compound, space group, theory, remark, result, experiment
ZrMo2B4, "Immm, orthorhombic", PBEsol, without LO-TO splitting, top optical phonon 728 cm⁻¹, -
lakargiite (calcium zirconium trioxide), -, HSE06, -, lattice constant a 5.757 Å; lattice constant b 8.004 Å; lattice constant c 5.575 Å, "a = 4.02 Å (perovskite, pseudocubic cell, on the paper's own axes)"